alpha-Al₂O₃ (R-3c), Cu_Al center, charge 0, spin 1, about C3 symmetry, nucleus: O with 3 Al at 1.84 to 1.95 Å and 1 Cu at 1.93 Å, 1.93 Å from the atom with the most spin, mean of 3 alike by DFT-HSE06 -> principal ¹⁷O hyperfine value (smallest in size) -14.2 MHz, principal ¹⁷O hyperfine value (middle in size) -14.3 MHz, principal ¹⁷O hyperfine value (largest in size) -53.3 MHz, core-polarization part of the isotropic ¹⁷O hyperfine coupling 10.0 MHz
alpha-quartz SiO2 (P3221), Sb on Si's site, charge 0, spin 1/2, about C1 symmetry, nucleus: O with 2 Si at 1.62 to 1.63 Å, 3.32 Å from the atom with the most spin by DFT-HSE06 -> principal ¹⁷O hyperfine value (smallest in size) -9.23 MHz, principal ¹⁷O hyperfine value (middle in size) -9.29 MHz, principal ¹⁷O hyperfine value (largest in size) -13.7 MHz, core-polarization part of the isotropic ¹⁷O hyperfine coupling 0.86 MHz
beta-Ga₂O₃, Gaᵢ center, charge +2, spin 1/2, about Cs symmetry, nucleus: O with 3 Ga at 1.80 to 1.92 Å, 5.07 Å from the atom with the most spin, mean of 2 alike by DFT-HSE06 (remark: this charge is never the stable one) -> principal ¹⁷O hyperfine value (smallest in size) -3.48 MHz, principal ¹⁷O hyperfine value (middle in size) -3.51 MHz, principal ¹⁷O hyperfine value (largest in size) -4.76 MHz, core-polarization part of the isotropic ¹⁷O hyperfine coupling 0.19 MHz
monoclinic HfO₂, Sn_Hf center, charge +1, spin 1/2, about C1 symmetry, nucleus: O with 3 Hf at 2.03 to 2.16 Å, 2.82 Å from the atom with the most spin by DFT-HSE06 -> principal ¹⁷O hyperfine value (smallest in size) 1.34 MHz, principal ¹⁷O hyperfine value (middle in size) 1.73 MHz, principal ¹⁷O hyperfine value (largest in size) -24.5 MHz, core-polarization part of the isotropic ¹⁷O hyperfine coupling 7.31 MHz
wurtzite ZnO (P63mc), N on O's site next to a vacancy of O, charge +2, spin 1/2, about Cs symmetry, nucleus: O with 4 Zn at 1.89 to 2.01 Å, 3.24 Å from the atom with the most spin, mean of 2 alike by DFT-HSE06 -> principal ¹⁷O hyperfine value (smallest in size) 1.50 MHz, principal ¹⁷O hyperfine value (middle in size) 1.69 MHz, principal ¹⁷O hyperfine value (largest in size) -5.78 MHz, core-polarization part of the isotropic ¹⁷O hyperfine coupling 1.81 MHz